First-principles data

1. CaIrAl4Si2 (space group P4/mmm): DFT (PBEsol) density of states within about 0.2 eV of the Fermi energy 0.201 states/eV per atom
2. LaFeIrSi2 (space group I-4m2): r2SCAN meta-GGA density of states within about 0.2 eV of the Fermi energy 0.491 states/eV per atom